DFT results

MgWSe4 (P2/c)
functional: DFT-r2SCAN
remark: without LO-TO splitting
highest-frequency Γ mode without LO–TO splitting: 274 1/cm

ilmenite-type magnesium titanate, -1.5% axial strain in the [0001] direction
functional: PET-MAD-S 1.6 (machine-learned potential)
average κL at room temperature: 12.92 W/(m K)
lattice thermal conductivity κ⊥ (normal to c) at room temperature: 13.00 W/(m K)
κL along the c axis at room temperature: 12.77 W/(m K)
mean κ_lat of the monoisotopic crystal at room temperature: 13.07 W/(m K)
experiment: unstrained MgTiO3 (R-3): thermal conductivity = 6.7 W/(m K) (ceramic, 298 K, 1.7% porosity)

PtVNb₆ (#200)
functional: DFT-PBEsol
formation enthalpy: -0.20 eV/atom

La2AsTe (P4/mmm)
functional: HISS+SOC
average DOS within approximately ±0.2 eV of the Fermi level: 0.291 states/eV per atom
average band velocity magnitude at EF: 8.690 10⁵ m/s

SnVZr (#139)
functional: r²SCAN+SOC
formation enthalpy: -0.34 eV/atom

FeAuF6 (R-3)
functional: PBEsol+SOC
total magnetic moment per atom: 0.38 μB/atom

PbSi₃C₃Sn (#6), -1% isotropic strain within the (001) plane
functional: DFT-r2SCAN
minimum optical phonon frequency ω_min at the Γ point (imaginary modes negative): 72.21 1/cm

YRh3Sn2 (P6mm)
functional: DFT-PBEsol
remark: without LO-TO splitting
highest-frequency Γ mode without LO–TO splitting: 250 1/cm